Simulation summary

LaAuS2 (Pbcm) / r2SCAN meta-GGA / shear modulus 26 GPa / Young's modulus E 68 GPa
ThUC2 (R-3m) / r2SCAN meta-GGA / shear modulus 74 GPa / Young's modulus E 189 GPa
MnNb2O6 (Pbcn) / r2SCAN meta-GGA / shear modulus 66 GPa / Young's modulus E 171 GPa
HfSi2O6 (C2/c) / r2SCAN meta-GGA / shear modulus 62 GPa / Young's modulus E 155 GPa
trilithium tantalate (Li3TaO4) (P2/c) / r2SCAN meta-GGA / shear modulus 62 GPa / Young's modulus E 153 GPa
LaCuIn (P-62m) / r2SCAN meta-GGA / shear modulus 31 GPa / Young's modulus E 82 GPa
Zr3VFe8 (P3m1) / r2SCAN meta-GGA / shear modulus 76 GPa / Young's modulus E 193 GPa
Bi4Te2S (R-3m) / r²SCAN+D4 / shear modulus 18 GPa / Young's modulus E 45 GPa
Ti3ZnC2 MAX phase / r2SCAN meta-GGA / shear modulus 102 GPa / Young's modulus E 250 GPa
Zr2GaN (P6_3/mmc) / r2SCAN meta-GGA / shear modulus 99 GPa / Young's modulus E 244 GPa
CoSb2O4 (P42/mbc) / r²SCAN+U / shear modulus 19 GPa / Young's modulus E 52 GPa
Cs8Cd7In8RuF48 (Cm) / r2SCAN meta-GGA / shear modulus 17 GPa / Young's modulus E 44 GPa
ZrTi2N4 (Fd-3m) / r2SCAN meta-GGA / shear modulus 79 GPa / Young's modulus E 214 GPa
Y2NiRh4B4 (Fmmm) / r2SCAN meta-GGA / shear modulus 99 GPa / Young's modulus E 251 GPa
lithium monouranate (Li2UO4) (Pnma) / r2SCAN meta-GGA / shear modulus 44 GPa / Young's modulus E 111 GPa
DyPt3Si2 (C2/m) / r2SCAN meta-GGA / shear modulus 65 GPa / Young's modulus E 173 GPa